DFT results

Formula; Space group; Case; experiment; Method; Remark; Heat of formation [eV/atom]
As3Ge2Hg2P; C2; ordered C2 structure with 42% unlike-atom pairs; -; SevenNet-l3i5 (machine-learned potential); -; 0.04
BaAuSn; Pnma; -; -; SG4; -; -0.73
Ba2GeO6Zr; P4/mmm; -; -; MS1; -; -2.87
BaBiO6Rh; P-31m; -; -; GGA-PBEsol; -; -1.29
CSiTa2; P63/mmc; -; -; LAK; doubtful: it includes the strain energy of another functional's geometry; -0.51
Au4Hf; I4/m; -; -; r²SCAN; -; -0.42
In2Te5(II); C2/c; -; In2Te5 (phase not stated): formation enthalpy -175.3 kJ/mol, or -0.2596 eV/atom (298.15 K); r²SCAN+rVV10; -; -0.30
MoCoGaC; P-3m1; -; -; DFT-LDA; doubtful: it includes the strain energy of another functional's geometry; -0.11
CrTi8; I4/mmm; -; -; MS1; doubtful: it includes the strain energy of another functional's geometry; 0.15
Cs3SeTaTe3; R3m; -; -; DFT-LDA; doubtful: it includes the strain energy of another functional's geometry; -0.86
Ag2InSr12Tl; Cmmm; -; -; mBEEF; doubtful: it includes the strain energy of another functional's geometry; -0.21
GeSi5Sn2; Imm2; -; -; HSE; doubtful: it includes the strain energy of another functional's geometry; 0.14
Cd3Hg3S2Te4; P3m1; -; -; SCAN+rVV10; -; -0.31
K2NbO6Ta; Fm-3m; -; -; r²SCAN; -; -2.85
La2TbAg; I4/mmm; -; -; GGA-PBEsol; -; -0.11
Mg4Pd2SrY; Amm2; -; -; r²SCAN; -; -0.47
KHCl2; R-3m; -; -; DFT-LDA; doubtful: it includes the strain energy of another functional's geometry; -1.43
Bi2MgSn; I-42d; -; -; HSE; doubtful: it includes the strain energy of another functional's geometry; -0.06
Hg3S2Se2Zn; Cmm2; -; -; mBEEF; -; -0.32
Hf3Ir2Ti3; R32; -; -; r²SCAN; -; -0.53
Li2PtY3; P-3m1; -; -; SevenNet-0 (machine-learned potential); -; -0.36
Al2Ga2SSe5; P-3m1; -; -; BEEF-vdW; -; -0.61
Hf2Pt2Se5Te3; Pm; -; -; PET-OMat-S (machine-learned potential); doubtful: it includes the strain energy of another functional's geometry; -0.70
AsCuS2; R3m; -; -; GGA-PBEsol; -; -0.06